Computed values

PBEsol predicts that rock-salt SnTe (Fm-3m) has a length of lattice vector a of 6.282 Å, a ρ of 6.599 g/cm³, an average distance from each atom to its closest neighbor of 3.141 Å, a shortest Sn–neighbor distance in the first coordination shell of 3.141 Å and a d_max from Sn to its first coordination shell of 3.141 Å. In experiments on it, a = 6.325 Å (NaCl type) and the density is 6.4 g/cm³ (rock salt, 300 K).

PBEsol gives VNbO4 (Cmmm, no. 65) ((001) plane strained biaxially by +0.8%) a near-Fermi-level density of states (DOS, window half-width ≈ 0.2 eV) of 0.537 states/eV per atom, a spin polarization ratio near the Fermi energy of 80.97 %, a largest atomic spin magnetic moment of 1.463 μB, an energy difference ΔE with respect to the unstrained lattice of 1.394 meV atom⁻¹ and a direction-averaged in-plane stress σ_ip (positive for tension) of 2.982 GPa.